[rSCAN] orthorhombic Al₃InO₄ (Amm2, #38) (remark: doubtful: the cell and its end members may not have kept one structure): energy of mixing from InO and AlO in the I4/mmm structure = -19.56 meV/atom